First-principles data

At the LAK on r2SCAN geometries level, an O atom (bonded to 3 In and 1 Zn; 2.67 Å from the defect) at interstitial H (charge -1; as H on metal; nearest metals In at 1.8 Å, In at 1.9 Å, Zn at 2.6 Å, Ga at 2.8 Å and In at 3.4 Å) in underdense amorphous InGaZnO$_4$ of density 5.24 g/cm³ (remark: such values missed their lab check; a learned potential made the glass; usually not the lowest form at this charge; includes a lasting rearrangement of the glass) shows a quadrupole coupling C_Q of ¹⁷O of -2.52 MHz.